Simulation summary

Within r²SCAN, tetragonal NbAl₃ in I4/mmm (D0_22, constant P = 8 GPa, tension ∥ [100], other stress components relaxed, stress and strain relative to the hydrostatically compressed cell) (remark: past the first instability in r2SCAN) is found to have a d_min(Nb–Al) at peak stress (neighbor pairs of the unstrained lattice) of 2.73 Å, a longest Nb-Al distance at maximum stress among pairs that are neighbours in the undeformed lattice of 3.03 Å, a d_min(Al–Al) at peak stress (neighbor pairs of the unstrained lattice) of 2.76 Å and a max. Al-Al interatomic distance at max. stress (zero-strain neighbor list) of 3.00 Å.